## YbFeNiGe2 (I-4m2)
DFT-r2SCAN results
mean Bader charge on ytterbium atoms: 1.46 e
mean Bader charge on iron atoms: 0.19 e
mean Bader charge on nickel atoms: -0.33 e
mean Bader charge on germanium atoms: -0.66 e

## Ca2NiSn2 (Pmmn)
DFT-r2SCAN results
mean Bader charge on calcium atoms: 1.36 e
mean Bader charge on nickel atoms: -0.73 e
mean Bader charge on tin atoms: -0.99 e

## Fr2BeTe2 (Ibam)
r2SCAN+rVV10 results
mean Bader charge on francium atoms: 0.75 e
mean Bader charge on beryllium atoms: 1.52 e
mean Bader charge on tellurium atoms: -1.51 e

## miguelromeroite (Mn5(HAsO4)2(AsO4)2·4H2O)
r2SCAN+U results
mean Bader charge on manganese atoms: 1.60 e
mean Bader charge on hydrogen atoms: 0.64 e
mean Bader charge on arsenic atoms: 2.83 e
mean Bader charge on oxygen atoms: -1.29 e

## ScPdPtGa (F-43m)
DFT-r2SCAN results
mean Bader charge on scandium atoms: 1.66 e
mean Bader charge on palladium atoms: -0.71 e
mean Bader charge on platinum atoms: -1.38 e
mean Bader charge on gallium atoms: 0.42 e

## Sr2Zn2Sn (C2/m)
DFT-r2SCAN results
mean Bader charge on strontium atoms: 1.30 e
mean Bader charge on zinc atoms: -0.71 e
mean Bader charge on tin atoms: -1.20 e

## Rh5Ir2Pt5 (C2/m)
DFT-r2SCAN results
mean Bader charge on rhodium atoms: 0.17 e
mean Bader charge on iridium atoms: 0.04 e
mean Bader charge on platinum atoms: -0.18 e

## ordered Zr0.5Ti0.5Nb7 (Cmmm)
DFT-r2SCAN results
mean Bader charge on zirconium atoms: 0.76 e
mean Bader charge on titanium atoms: 0.89 e
mean Bader charge on niobium atoms: -0.12 e

## ordered Mg2IrSn0.5Ge0.5 (P-6m2)
DFT-r2SCAN results
mean Bader charge on magnesium atoms: 1.55 e
mean Bader charge on iridium atoms: -2.94 e
mean Bader charge on tin atoms: -0.02 e
mean Bader charge on germanium atoms: -0.31 e

## Cs2USe3 (C2/m)
r2SCAN+rVV10 results
mean Bader charge on cesium atoms: 0.77 e
mean Bader charge on uranium atoms: 2.01 e
mean Bader charge on selenium atoms: -1.18 e

## MoRu5Ga4 (P4/mmm)
DFT-r2SCAN results
mean Bader charge on molybdenum atoms: 0.77 e
mean Bader charge on ruthenium atoms: -0.59 e
mean Bader charge on gallium atoms: 0.55 e

## Y5AuAl4 (P4/mmm)
DFT-r2SCAN results
mean Bader charge on yttrium atoms: 1.44 e
mean Bader charge on gold atoms: -1.81 e
mean Bader charge on aluminum atoms: -1.34 e

## LaY2ScTe4 (P2/m)
r2SCAN+rVV10 results
mean Bader charge on lanthanum atoms: 1.44 e
mean Bader charge on yttrium atoms: 1.64 e
mean Bader charge on scandium atoms: 1.50 e
mean Bader charge on tellurium atoms: -1.56 e

## Mg2Al (Cmcm)
DFT-r2SCAN results
mean Bader charge on aluminum atoms: -1.57 e

## Pt2AuIn (P4/mmm)
DFT-r2SCAN results
mean Bader charge on platinum atoms: -0.44 e
mean Bader charge on gold atoms: -0.22 e
mean Bader charge on indium atoms: 1.10 e

## Ba3Rh2Ga9 (Immm)
DFT-r2SCAN results
mean Bader charge on barium atoms: 1.20 e
mean Bader charge on rhodium atoms: -0.91 e
mean Bader charge on gallium atoms: -0.20 e

## Y2Pt3InSi4 (P-4m2)
DFT-r2SCAN results
mean Bader charge on yttrium atoms: 1.78 e
mean Bader charge on platinum atoms: -2.07 e
mean Bader charge on indium atoms: 0.37 e
mean Bader charge on silicon atoms: 0.57 e

## ordered ZrPdAgIn0.5Al0.5 (P-4m2)
DFT-r2SCAN results
mean Bader charge on zirconium atoms: 1.62 e
mean Bader charge on palladium atoms: -1.36 e
mean Bader charge on silver atoms: -0.82 e
mean Bader charge on indium atoms: 0.09 e
mean Bader charge on aluminum atoms: 1.02 e

## Mn3Fe (Cmmm)
DFT-r2SCAN results
mean Bader charge on manganese atoms: 0.09 e
mean Bader charge on iron atoms: -0.27 e

## Ba11Os4O24 (I4_1/a)
DFT-r2SCAN results
mean Bader charge on barium atoms: 1.60 e
mean Bader charge on osmium atoms: 2.63 e
mean Bader charge on oxygen atoms: -1.17 e

## CaIrZnGa (Amm2)
DFT-r2SCAN results
mean Bader charge on calcium atoms: 1.39 e
mean Bader charge on iridium atoms: -1.54 e
mean Bader charge on zinc atoms: 0.03 e
mean Bader charge on gallium atoms: 0.11 e

## RbCaZrF7 (Cmcm)
DFT-r2SCAN results
mean Bader charge on rubidium atoms: 0.93 e
mean Bader charge on calcium atoms: 1.70 e
mean Bader charge on zirconium atoms: 2.89 e
mean Bader charge on fluorine atoms: -0.79 e

## CsLiCdBr4 (P21/m)
r2SCAN+rVV10 results
mean Bader charge on cesium atoms: 0.86 e
mean Bader charge on lithium atoms: 0.89 e
mean Bader charge on cadmium atoms: 1.03 e
mean Bader charge on bromine atoms: -0.69 e

## Ba7PdAu4 (Cm)
DFT-r2SCAN results
mean Bader charge on barium atoms: 1.11 e
mean Bader charge on palladium atoms: -1.59 e
mean Bader charge on gold atoms: -1.54 e